Calculated properties

r2SCAN+rVV10 predicts that the (1 0 0) surface of As23Te2S24Br23 in P1, No. 1 has a surface energy γ of 0.19 J m⁻².

r2SCAN+rVV10 predicts that KY2AsTe2 in P-3m1, No. 164 has a density of 4.90 g/cm3, a formation energy ΔE_cp relative to the most competing phases of 32 meV/atom and a cohesive energy (E_coh) of 4.64 eV per atom.

DFT-r2SCAN gives HfIr in Cmcm a formation energy of -1.02 eV per atom. In experiments on HfIr (phase not stated), the formation enthalpy is -196.1 kJ/mol (crystal structure not reported).

RPBE predicts that tetrapalladium sulfide in P-421c, No. 114 has a DFT-RPBE adsorption energy E_ads of H of -0.38 eV.

DFT-r2SCAN predicts that Ta2NbC3 in I4/mmm, No. 139 has a density of 12.17 g/cm3, a formation energy ΔE_cp relative to the most competing phases of 9 meV/atom, a cohesive energy (E_coh) of 8.21 eV per atom and a D(E_F) of 0.27 per eV per atom.

DFT-r2SCAN predicts that CoPt3Cu2 in P4/mmm, No. 123 has a net spin moment of 0.47 μB per atom.

HSEsol predicts that InAlN2 in Pna21 has a calculated energy gap of 2.87 eV. Measurements on Al0.5In0.5N (alloy, wurtzite, P63mc) find an optical gap of 2.56 eV (film, sputtered on sapphire, degenerate n-type 10^20-10^21 cm-3, Burstein-Moss shifted).

r2SCAN+U predicts that NiMnF4 in P21/c has a largest atom-resolved magnetic moment of 4.25 μ_B, a μ_0M_s of 0.53 T and a FM stabilisation energy against the most favourable competing order of -17 meV per magnetic atom.

LDA against the same mixture relaxed again gives Al3O4(OH) in Cc, No. 9 (compare: mixture) a ΔE_LDA vs. competing-phase mixture of 34 meV/atom.

G0W0 from r2SCAN (with r2SCAN's spin-orbit coupling added) predicts that Tl3CdCl5 in C2/m, No. 12 has a calculated lowest direct G₀W₀ quasiparticle gap including SOC of 4.40 eV and a calculated G0W0+SOC direct–fundamental gap difference of 0.28 eV.

DFT-r2SCAN predicts that CuBe2P2N5 in C2221, No. 20 has a bulk modulus K of 230 GPa.

DFT-PBEsol predicts that RhAlSb in F-43m, No. 216 has a bulk modulus K of 132 GPa.

r2SCAN+rVV10 predicts that Ac2CoSi in P-3m1, No. 164 (remark: the magnetic order is undecided) has a net spin moment of 0.07 μB per atom.

HSE06+TS (on r2SCAN+rVV10's structures) predicts that rhombohedral antimony(III) telluride in R-3m, No. 166 (scheme: MBD-FI, parts: layers) has an exfoliation energy from HSE06 with the Tkatchenko–Scheffler correction of 17.0 meV/Å^2.

r2SCAN+rVV10 gives the (0 1 2) surface of Mo3N5 in Cmcm, No. 63 a surface energy γ of 1.15 J m⁻².

r2SCAN+rVV10 predicts that ZnIn2GeN4 in I-4, No. 82 has a net spin moment of 0.00 μB per atom.

DFT-r2SCAN predicts that TaWSn in P4/nmm has a density of 14.32 g/cm3, a cohesive energy (E_coh) of 6.23 eV per atom and a D(E_F) of 0.58 per eV per atom.

DFT-r2SCAN gives Hf5Au10Zn3In2 in I4/mmm, No. 139 a net spin moment of 0.00 μB per atom.

DFT-HSE06 gives Fr3SbTe3 in R3m, No. 160 a calculated energy gap of 1.89 eV.

the single-layer tool (HSE06, on r2SCAN+rVV10's structure) gives β-lead monoxide a HSE06 band gap of the free-standing monolayer of 3.74 eV.

r2SCAN+rVV10 gives CdZnPBr in Pna21, No. 33 a formation energy of -0.49 eV per atom.

DFT-r2SCAN predicts that the (11-20) surface of Nb6Tc7Al in R-3, No. 148 has a work function of 4.21 eV.

DFT-r2SCAN gives the (1 1 1) surface of tantalum diarsenide in C2/m, No. 12 a work function of 4.94 eV.

DFT-HSE06 predicts that Li4HfS4 in Pnma, No. 62 has a calculated energy gap of 4.58 eV.